DFT results

amorphous indium gallium zinc oxide with an atomic ratio of In:Ga:Zn = 2:1:1, O atom (bonded to 2 Ga and 1 Zn; 2.79 Å from the defect) at interstitial H (charge -1; as a hydroxyl; nearest metals Zn at 2.4 Å, Zn at 2.4 Å, Ga at 2.8 Å, In at 2.9 Å and Ga at 3.0 Å) | r2SCAN (remark: not checked against measurements; a learned potential made the glass; it may ionize in a larger cell; metals trap two of the electrons, and in HSE06 such forms are almost never as stable as charge +1; without the cell's charged background, about 0.2 eV higher per unit of positive charge; with the core hole its sign may differ) | initial-state O 1s core-level binding energy shift relative to the O average in the defect-free film: 0.29 eV | initial-state chemical shift of the O 1s XPS binding energy from the same atom's defect-free value: -0.22 eV
fluorinated wurtzite ZnO(10-10), with 11.9 F per nm², surface Zn atom (bonded to O and 2 F, and to 2 F of the adsorbate; 2.6 Å below the adsorbate-free surface's top heavy atom) beside intact adsorbed MoF6, coverage 0.75 per nm² | HSE06 ΔSCF on r²SCAN+rVV10 geometries (remark: its lab check passed, but had no case like this; the surface is metastable, as it has a lower form; partly dissociated, with a bond stretched by over 18%; its calibration, in a metal, may not carry over; at best metastable, as a reacted form is lower; a bond of the surface opens) | BE(Zn 2p3/2) relative to E_vac of the surface prior to adsorption (single-line experimental calibration): 1029.42 eV
MgO (No. 225), mercury incorporated on the magnesium sublattice (HgMg), spin magnetic moments of 1 and 0 μB in charge states -1 and -2, respectively | HSE06 (remark: such energies were too low in their lab check) | vertical excitation energy from the defect level to the CBM, initial charge state -2: 1.82 eV | E_em^vert (h⁺ capture, initial q = -2): 4.72 eV
a-Y2O3, reaction Y-O + HCl → Y-Cl + H-O of one molecule with one Y-O bond, representative Y–O bond of 2.22 Å, attacked Y 6-coordinated by O, leaving O bonded to 4 Y at 104°, 106° and 135° to the bond, product state | r²SCAN+rVV10 (remark: a learned potential made the glass; other bonds change too; the molecule falls apart with no barrier; the attacked bond doesn't fully break) | q_Bader(attacked Y): 2.20 e | Bader charge on the leaving O atom: -1.40 e | q_Bader(Cl of the molecule): -0.78 e | Bader charge q(H) of the transferred atom: 0.59 e
the third intermediate in the aqueous cleavage of the Si-Si bond of SiH2(NH2)-SiH3 (a cluster model of silicon-rich nitride) by F⁻, 3 further explicit waters, etchant at 1 mol/L, associative path; at this point: adduct | ωB97M-V/SMD//B3LYP-D4 | Si–Si(leaving group) Wiberg bond index: 0.80 | IAO charge on the central Si atom: 1.03 e | IAO-derived partial atomic charge on the Si being displaced: 0.17 e
Y/P co-substituted Pca2₁ Hf0.5Zr0.5O2 (Y on 6.25% of cation sites, P on 6.25% of cation sites), σ = 0, single SQS configuration, Hf14Zr14Y2P2O64 | r²SCAN+rVV10 (remark: not checked against measurements) | arithmetic mean of the Voigt and Reuss bulk moduli: 187 GPa | G_VRH: 87 GPa
otherwise H-covered Si(111), band of the bend of SiH bonded to three Si (2 modes per cell) at the reacting site after the step SiH4(g) → SiH3* + H* (at two neighbouring top atoms (bare Si and bare Si)), 1.2 nm² cell | PBEsol (remark: not checked against measurements; the product may have lower forms) | I_IR per cell (E ⊥ surface): 0.0 km/mol
dissociation of Al(CH3)2Cl* into Al(CH3)Cl* and CH3* on the Al/Sc-terminated Al3Sc(111) surface precovered with 10.3 Sc atoms per nm², simulation cell of 1.16 nm² in the surface plane | harmonic transition-state theory on rev-vdW-DF2 (remark: this method missed its lab check on clean surfaces' barriers; the barrier may be too high, as the path starts above the reactants' lowest state; may be too fast, as any rise to the separated fragments isn't counted) | log10 γ at 300 °C, γ = reaction probability per gas-surface collision: 0.0
amorphous indium gallium zinc oxide with an atomic ratio of In:Ga:Zn = 1:3:6, O atom (bonded to 2 In and 2 Zn; 2.93 Å from the defect) at an O vacancy (charge +2; the missing O was bonded to 3 In and 1 Zn; nearest metals Zn at 2.4 Å, In at 2.4 Å, In at 2.5 Å, In at 2.7 Å and In at 2.9 Å) | r2SCAN (remark: such values missed their lab check; a learned potential made the glass; includes a lasting rearrangement of the glass; the sign means little, as η is near 1) | ¹⁷O NMR quadrupolar coupling parameter C_Q: -4.30 MHz | asymmetry η_Q of the quadrupole coupling tensor: 0.94
gas-phase reaction Ru(cymene) + Si(OH)4 → RuH(OSi(OH)3)(cymene), second reactant: a molecular model of a silanol, in a model with no Si-H; surface modeled: silica; cymene: p-cymene | ωB97M-V//ωB97X-D3(BJ) (ωB97X-V for some structures) (remark: not checked against measurements; the new group bends back onto the metal, which a surface may not allow) | enthalpy change of the reaction at 298 K: -199.5 kJ mol⁻¹ | free enthalpy of reaction Δ_rG at 100 °C and 1 bar: -117.2 kJ mol⁻¹ | free enthalpy of reaction Δ_rG at 200 °C and 1 bar: -94.2 kJ mol⁻¹ | free enthalpy of reaction Δ_rG at 300 °C and 1 bar: -71.0 kJ mol⁻¹ | free enthalpy of reaction Δ_rG at 400 °C and 1 bar: -47.9 kJ mol⁻¹
gas-phase reaction Hf(N(CH3)2)3Cp + HOSiH2OSiH2OH → Hf(OSiH2OSiH2OH)(N(CH3)2)2Cp + HN(CH3)2, path: direct proton transfer from the second OH; second reactant: a molecular model of a pair of neighbouring silanols; surface modeled: silica | transition-state theory with Eckart tunneling on ωB97M-V//ωB97X-D3(BJ) (remark: not checked against measurements; overstated, as the saddle lies below the reactants) | decadic logarithm of the reaction rate constant in cm³ per molecule per second at 100 °C in the high-pressure limit: -11.8 | decadic logarithm of the reaction rate constant in cm³ per molecule per second at 200 °C in the high-pressure limit: -13.2 | decadic logarithm of the reaction rate constant in cm³ per molecule per second at 300 °C in the high-pressure limit: -14.1 | decadic logarithm of the reaction rate constant in cm³ per molecule per second at 400 °C in the high-pressure limit: -14.7
initially bare CoSi2(111), ending in a Si-Co-Si trilayer, after adsorbing 8.2 Br per nm², reaction 1/2 Br2(g) → Br(surface), 1.10 nm² cell | RPBE//r²SCAN+rVV10 (remark: not checked against measurements) | average reaction energy from zero to this coverage: -1.21 eV | interval-averaged reaction energy (coverage from 3.6/nm² to the current coverage): -1.23 eV
HfN (No. 225), osmium diffusing by the vacancy mechanism, substituting for N, as a complex with a vacant N site | PBEsol on r²SCAN geometries (remark: not checked against measurements; activation energies built on it missed their lab check) | migration barrier in all three dimensions: 3.22 eV | highest transition-state energy among the impurity hops, referenced to the ground-state impurity–vacancy complex: 2.16 eV
amorphous ZrF4, reaction Zr* + 4 F* + 4 Ga(NMe2)3(g) → Zr vacancy + Zr(NMe2)4(g) + 4 GaF(NMe2)2(g) at a top Zr atom (originally bonded to 6 F), lateral cell area of 1.39 nm² | rev-vdW-DF2//r²SCAN+rVV10 (remark: r2SCAN+rVV10 missed its lab check on which materials etch; one site of one small amorphous model) | overall reaction energy per atom removed: 4.33 eV
SiH3SiH2SiH2 on CoSi(100) (Co/Si termination) precovered by 1,4-diisopropyl-1,4-diazabutadiene at 0.6 per nm², 1.56 nm² cell, iPr-dad: 1,4-diisopropyl-1,4-diazabutadiene | optB88-vdW//rev-vdW-DF2 (remark: the same calculation in rev-vdW-DF2 missed its lab check on clean surfaces; an adsorbed state may be short-lived) | E_f (vs. SiH4(g), H2(g)): -3.05 eV
a single Fe adatom on 4H-SiC(0001), with one H on each top Si atom | PBEsol (remark: the same calculation in r2SCAN+rVV10 missed its lab check on barriers; the search for paths was incomplete; a saddle lies slightly off the traced path) | surface migration energy by the hopping mechanism, easiest direction: 0.948 eV